{"formula": "TiCu3Al2", "sg": "No. 194", "xc": "HSE06 hybrid DFT", "near-Fermi-level density of states (DOS, window half-width ≈ 0.4 eV) [states/eV per atom]": 0.369}
{"formula": "IrGa4Al", "sg": "No. 140", "case": "biaxially strained by -2.4% in the (001) plane", "xc": "GGA-PBEsol", "near-Fermi-level density of states (DOS, window half-width ≈ 0.4 eV) [states/eV per atom]": 0.373, "E_strain [meV per atom]": 9.782, "mean biaxial stress (tension positive) [GPa]": -4.351}
{"formula": "Rh2AgGe", "sg": "No. 123", "case": "ordered P4/mmm structure with 67% unlike-atom pairs", "xc": "GGA-PBEsol", "near-Fermi-level density of states (DOS, window half-width ≈ 0.4 eV) [states/eV per atom]": 0.702, "ΔE relative to the Fm-3m configuration [meV per atom]": 66.56}
{"formula": "Ti3W3Al2C4", "sg": "No. 156", "case": "+1.6% [0001] uniaxial strain", "xc": "r2SCAN meta-GGA", "near-Fermi-level density of states (DOS, window half-width ≈ 0.4 eV) [states/eV per atom]": 0.379, "E_strain [meV per atom]": 3.078, "uniaxial stress σ (positive in tension) [GPa]": 5.083}
{"formula": "Pb2MnGa2O6", "sg": "No. 166", "case": "P = 5 GPa", "xc": "GGA-PBEsol", "near-Fermi-level density of states (DOS, window half-width ≈ 0.4 eV) [states/eV per atom]": 0.340, "degree of spin polarisation around EF [%]": -41.89, "largest on-site spin moment [μB]": 2.248}
{"formula": "BeTl2PbTe4", "sg": "Fmm2", "case": "on the lattice of BeTl2GeTe4", "xc": "GGA-PBEsol", "near-Fermi-level density of states (DOS, window half-width ≈ 0.4 eV) [states/eV per atom]": 0.329}
{"formula": "ScTiRu", "sg": "Pmmm", "xc": "DFT-LDA", "near-Fermi-level density of states (DOS, window half-width ≈ 0.4 eV) [states/eV per atom]": 0.958}
{"formula": "SbMnSe5", "sg": "P21/m", "xc": "rVV10", "near-Fermi-level density of states (DOS, window half-width ≈ 0.4 eV) [states/eV per atom]": 0.424, "degree of spin polarisation around EF [%]": 0.63, "largest on-site spin moment [μB]": 3.098}
{"formula": "Co3PdTe8", "sg": "No. 12", "case": "-0.8% [010] uniaxial strain", "xc": "GGA-PBEsol", "near-Fermi-level density of states (DOS, window half-width ≈ 0.4 eV) [states/eV per atom]": 0.521, "E_strain [meV per atom]": 0.212, "uniaxial stress σ (positive in tension) [GPa]": -0.538}
{"formula": "TaHfC2", "sg": "No. 12", "xc": "LAK", "near-Fermi-level density of states (DOS, window half-width ≈ 0.4 eV) [states/eV per atom]": 0.242}
{"formula": "Sr3Sc2O7", "sg": "No. 139", "xc": "GGA-PBEsol", "near-Fermi-level density of states (DOS, window half-width ≈ 0.4 eV) [states/eV per atom]": 0.894}
{"formula": "MnCo2Pt9", "sg": "P4/mmm", "xc": "AM05", "near-Fermi-level density of states (DOS, window half-width ≈ 0.4 eV) [states/eV per atom]": 1.222, "degree of spin polarisation around EF [%]": -32.84, "largest on-site spin moment [μB]": 3.690}
{"formula": "ZrPt2Ni", "sg": "I4/mmm", "xc": "GGA-PBEsol", "near-Fermi-level density of states (DOS, window half-width ≈ 0.4 eV) [states/eV per atom]": 0.694}
{"formula": "In3S4", "sg": "Fd-3m", "case": "+0.5% uniaxial strain along [001]", "xc": "GGA-PBEsol", "near-Fermi-level density of states (DOS, window half-width ≈ 0.4 eV) [states/eV per atom]": 0.326, "E_strain [meV per atom]": 0.036, "uniaxial stress σ (positive in tension) [GPa]": 0.132}
{"formula": "NbW3S7Te", "sg": "No. 156", "xc": "GFN1-xTB (tight binding)", "near-Fermi-level density of states (DOS, window half-width ≈ 0.4 eV) [states/eV per atom]": 0.276, "G_Hill [GPa]": 26.87, "isotropic Young's modulus in the Voigt–Reuss–Hill (VRH) scheme [GPa]": 70.90, "elastic constant C11 [GPa]": 183.2, "elastic constant C12 [GPa]": 30.63, "elastic constant C13 [GPa]": 17.66}
{"formula": "Cr3Rh13", "sg": "Amm2", "case": "at 4 GPa", "xc": "mBEEF", "near-Fermi-level density of states (DOS, window half-width ≈ 0.4 eV) [states/eV per atom]": 1.000, "degree of spin polarisation around EF [%]": 12.32}
{"formula": "CsUAuSe3", "sg": "No. 63", "xc": "TM", "near-Fermi-level density of states (DOS, window half-width ≈ 0.4 eV) [states/eV per atom]": 0.587, "degree of spin polarisation around EF [%]": 99.88, "largest on-site spin moment [μB]": 2.092}
{"formula": "TaW3Se8", "sg": "P-6m2", "case": "+2% uniaxial strain along [11-20], other dimensions held", "xc": "MVS", "near-Fermi-level density of states (DOS, window half-width ≈ 0.4 eV) [states/eV per atom]": 0.186}
{"formula": "Ta8Nb2MoW", "sg": "I4/mmm", "xc": "GGA-PBEsol", "near-Fermi-level density of states (DOS, window half-width ≈ 0.4 eV) [states/eV per atom]": 1.136}
{"formula": "Ta4V3CrFe4", "sg": "P2/m", "xc": "GGA-PBEsol", "near-Fermi-level density of states (DOS, window half-width ≈ 0.4 eV) [states/eV per atom]": 1.230, "G_Hill [GPa]": 91.58, "isotropic Young's modulus in the Voigt–Reuss–Hill (VRH) scheme [GPa]": 245.3, "ν_VRH": 0.339, "polycrystalline longitudinal sound velocity [km s⁻¹]": 5.595, "polycrystalline shear wave velocity [km s⁻¹]": 2.760}
{"formula": "Au8Zn2Mg", "sg": "No. 12", "case": "using the Au8Zn2Ga cell parameters", "xc": "HISS", "near-Fermi-level density of states (DOS, window half-width ≈ 0.4 eV) [states/eV per atom]": 0.217}
{"formula": "BaPb3", "sg": "No. 166", "case": "biaxially strained by -1.6% in the (0001) plane", "xc": "r2SCAN meta-GGA", "near-Fermi-level density of states (DOS, window half-width ≈ 0.4 eV) [states/eV per atom]": 0.465, "E_strain [meV per atom]": 4.078, "mean biaxial stress (tension positive) [GPa]": -1.093}
{"formula": "Fe4Co4SiGe3", "sg": "No. 2", "xc": "r2SCAN meta-GGA", "near-Fermi-level density of states (DOS, window half-width ≈ 0.4 eV) [states/eV per atom]": 0.613, "degree of spin polarisation around EF [%]": -47.54}
{"formula": "Cu2PtNiAl4", "sg": "Fmm2", "xc": "HSE06 hybrid DFT", "near-Fermi-level density of states (DOS, window half-width ≈ 0.4 eV) [states/eV per atom]": 0.191}